We ran HSE06 on Cu at the Zn position paired with a Zn vacancy in zinc(II) oxide (charge +1, spin 2, about C1 symmetry, nucleus: Zn with 4 O at 1.94 to 2.01 Å, 4.55 Å from the atom with the most spin) (remark: the ground state is unsure; sensitive to the k-mesh; the isotropic part lacks core polarization) and found that its smallest-magnitude principal value of the ⁶⁷Zn hyperfine tensor is -4.45 MHz, its zinc-67 hyperfine interaction along the principal axis of intermediate coupling strength is -4.73 MHz and its principal component of A(⁶⁷Zn) with the largest absolute value is -6.05 MHz.
When a vacancy of In in InGaZnO4 in P2/m (Ga and Zn ordered in rows, charge -1, spin 1, on the In site with 6 O at a mean 2.19 Å, about C2h symmetry, nucleus: Zn with 5 O at 1.96 to 2.21 Å, 2.02 Å from the atom with the most spin, mean of 2 alike) is calculated with HSE06 (remark: this charge is never the stable one; the isotropic part lacks core polarization), the smallest-magnitude principal value of the ⁶⁷Zn hyperfine tensor is -6.73 MHz, the zinc-67 hyperfine interaction along the principal axis of intermediate coupling strength is -9.51 MHz and the principal component of A(⁶⁷Zn) with the largest absolute value is -9.70 MHz.
When Zn on Si's site next to Zn on Si's site in diamond cubic Si in Fd-3m (charge -1, spin 1/2, about C2h symmetry, nucleus: Zn with 3 Si at 2.33 to 2.38 Å and 1 Zn at 2.87 Å, part of the defect, 2.38 Å from the atom with the most spin, mean of 2 alike) is calculated with HSE06 (remark: probably depends on the cell's size; the isotropic part lacks core polarization), the smallest-magnitude principal value of the ⁶⁷Zn hyperfine tensor is -3.24 MHz, the zinc-67 hyperfine interaction along the principal axis of intermediate coupling strength is -19.7 MHz and the principal component of A(⁶⁷Zn) with the largest absolute value is -23.2 MHz.